Calculated properties

| Formula | Symmetry | System | Functional | Remark | top zone-centre optical mode [1/cm] |
|---|---|---|---|---|---|
| InGaBAlP4 | Pm | -2.4% [001] uniaxial strain | DFT (r2SCAN) | without LO-TO splitting | 647 |